First-principles data

We ran LAK on r²SCAN geometries on a Ga atom (with a share of the trapped electrons; neighbours O at 1.86, 1.88 and 1.88 Å; nearest metal In at 2.70 Å; 3.15 Å from the defect) at interstitial H (charge -1; as a hydroxyl; nearest metals In at 2.4 Å, In at 2.5 Å, Zn at 2.6 Å, Zn at 2.8 Å and Ga at 3.1 Å) in low-density a-InGaZnO4 (ρ = 5.24 g/cm³) (remark: such values missed their lab check; a learned potential made the glass; metals trap two of the electrons, and in HSE06 such forms are almost never as stable as charge +1; includes a lasting rearrangement of the glass) and found that its ⁷¹Ga NMR quadrupolar coupling parameter C_Q is 12.8 MHz and its electric-field-gradient (EFG) asymmetry η is 0.48.